Calculated properties

tetragonal YFeNiSi2 (space group I-4m2) | PBEsol | elastic constant C33 250.9 GPa | elastic constant C44 112.9 GPa | ν_H 0.241 | speed of sound (longitudinal, polycrystalline) 6.888 km s⁻¹ | polycrystalline transverse sound velocity 4.022 km s⁻¹ | elastic Debye temperature θ_D 545.8 K
LiCaMg2 (space group P4/mmm) | PBEsol | elastic constant C33 41.90 GPa | elastic constant C44 27.24 GPa | ν_H 0.215 | speed of sound (longitudinal, polycrystalline) 5.718 km s⁻¹ | polycrystalline transverse sound velocity 3.446 km s⁻¹ | elastic Debye temperature θ_D 387.0 K
La3Te2S (space group I4/mmm) | r2SCAN+D3(BJ)-ATM | elastic constant C33 122.2 GPa | elastic constant C44 17.52 GPa | maximum zone-centre vibrational frequency of the computational cell 290.8 cm⁻¹ | ν_H 0.295 | speed of sound (longitudinal, polycrystalline) 4.059 km s⁻¹ | polycrystalline transverse sound velocity 2.188 km s⁻¹
In4TeSeS2 (space group P3m1) | r2SCAN+D3(BJ)-ATM | elastic constant C33 28.76 GPa | elastic constant C44 9.09 GPa | maximum zone-centre vibrational frequency of the computational cell 262.0 cm⁻¹ | energy relative to the composition-weighted average of In2SeS and In2TeS in their P3m1 forms 5.714 meV per atom
tetragonal ZnAlGaSe4 (space group I-4) | r2SCAN | elastic constant C33 70.76 GPa | elastic constant C44 38.29 GPa | maximum zone-centre vibrational frequency of the computational cell 367.1 cm⁻¹ | energy relative to the composition-weighted average of ZnAl2Se4 and ZnGa2Se4 in their I-4 forms 1.318 meV per atom | ν_H 0.245 | speed of sound (longitudinal, polycrystalline) 4.155 km s⁻¹
hexagonal ordered Hf0.5Zr0.5N (space group P-6m2) | PBEsol | elastic constant C33 561.7 GPa | elastic constant C44 128.0 GPa | ν_H 0.249 | speed of sound (longitudinal, polycrystalline) 6.802 km s⁻¹ | polycrystalline transverse sound velocity 3.930 km s⁻¹ | elastic Debye temperature θ_D 574.1 K
trigonal ordered In0.5Al0.5P0.5Sb0.5 (space group P3m1) | PBEsol | elastic constant C33 114.9 GPa | elastic constant C44 21.34 GPa
hexagonal MgLaTl (space group P-62m) | PBE | elastic constant C33 81.91 GPa | elastic constant C44 41.81 GPa
NaAlSSe (space group R3m) | LDA | elastic constant C33 98.28 GPa | elastic constant C44 32.77 GPa
Cs2HF (space group R-3m) | PBE (remark: doubtful) | elastic constant C33 23.26 GPa | elastic constant C44 9.33 GPa | ν_H 0.257 | speed of sound (longitudinal, polycrystalline) 2.525 km s⁻¹ | polycrystalline transverse sound velocity 1.443 km s⁻¹ | elastic Debye temperature θ_D 152.7 K
rhombohedral Ge13Si (space group R3m) | GFN1-xTB (tight binding) | elastic constant C33 124.0 GPa | elastic constant C44 31.45 GPa | ν_H 0.289 | empirical Vickers hardness estimate 5.170 GPa
CaAg (space group R-3m) | PBE | elastic constant C33 62.95 GPa | elastic constant C44 14.63 GPa | ν_H 0.304 | speed of sound (longitudinal, polycrystalline) 3.492 km s⁻¹ | polycrystalline transverse sound velocity 1.854 km s⁻¹ | elastic Debye temperature θ_D 208.8 K
rhombohedral InAlNSb (space group R3m) | PBE | elastic constant C33 125.3 GPa | elastic constant C44 23.00 GPa | ν_H 0.339 | speed of sound (longitudinal, polycrystalline) 4.225 km s⁻¹ | polycrystalline transverse sound velocity 2.088 km s⁻¹ | elastic Debye temperature θ_D 246.5 K
RuNiSi4 (space group P4/mmm) | PBE | elastic constant C33 204.6 GPa | elastic constant C44 70.89 GPa | ν_H 0.370 | speed of sound (longitudinal, polycrystalline) 6.391 km s⁻¹ | polycrystalline transverse sound velocity 2.902 km s⁻¹ | elastic Debye temperature θ_D 401.7 K
hexagonal ThRhAl (space group P-62m) | PBEsol | elastic constant C33 204.4 GPa | elastic constant C44 57.82 GPa | ν_H 0.340 | speed of sound (longitudinal, polycrystalline) 4.344 km s⁻¹ | polycrystalline transverse sound velocity 2.137 km s⁻¹ | elastic Debye temperature θ_D 263.3 K
CsZnBr3 (space group P63/mmc) | RPBE | elastic constant C33 41.73 GPa | elastic constant C44 3.59 GPa | ν_H 0.314 | speed of sound (longitudinal, polycrystalline) 2.412 km s⁻¹ | polycrystalline transverse sound velocity 1.257 km s⁻¹ | elastic Debye temperature θ_D 127.8 K
hexagonal ReSTe (space group P63mc) | PBE+D3(BJ) | elastic constant C33 69.42 GPa | elastic constant C44 21.57 GPa | ν_H 0.257
tetragonal TaRu2Al (space group P4/mmm) | PBE | elastic constant C33 417.8 GPa | elastic constant C44 108.5 GPa
rhombohedral KYF4 (space group R-3m) | LDA | elastic constant C33 86.83 GPa | elastic constant C44 32.93 GPa | ν_H 0.282 | speed of sound (longitudinal, polycrystalline) 5.370 km s⁻¹ | polycrystalline transverse sound velocity 2.959 km s⁻¹ | elastic Debye temperature θ_D 400.5 K
tetragonal ordered Ba0.8Sr0.2 (space group I4/m) | PBE | elastic constant C33 31.99 GPa | elastic constant C44 16.69 GPa | ν_H 0.195 | speed of sound (longitudinal, polycrystalline) 3.093 km s⁻¹ | polycrystalline transverse sound velocity 1.903 km s⁻¹ | elastic Debye temperature θ_D 163.9 K
hexagonal TiMo3N4 (space group P-6m2) | PBE | elastic constant C33 688.3 GPa | elastic constant C44 215.3 GPa | ν_H 0.232
tetragonal CdInGaSe4 (space group I-4) | PBEsol | elastic constant C33 48.29 GPa | elastic constant C44 25.22 GPa | maximum zone-centre vibrational frequency of the computational cell 249.4 cm⁻¹ | energy relative to the composition-weighted average of CdIn2Se4 and CdGa2Se4 in their I-4 forms -2.546 meV per atom | ν_H 0.267 | speed of sound (longitudinal, polycrystalline) 3.259 km s⁻¹
tetragonal ordered Hf0.25Zr0.5Ti0.25N (space group P4/mmm) | PBE | elastic constant C33 562.1 GPa | elastic constant C44 124.8 GPa | ν_H 0.244
Ga2CO (space group R3m) | PBEsol | elastic constant C33 238.2 GPa | elastic constant C44 60.82 GPa